First-principles data

According to DFT-r2SCAN, PtAuAg2 (R-3m, No. 166) (+2.4% axial strain in the [0001] direction) has a mean transverse strain of -0.651 %.
According to PET-MAD-S 1.6 (machine-learned potential), Rh3Zn2Sb (P-3m1) (-1.6% uniaxial strain along [11-20]) has a volume of 14.4 Å³ per atom.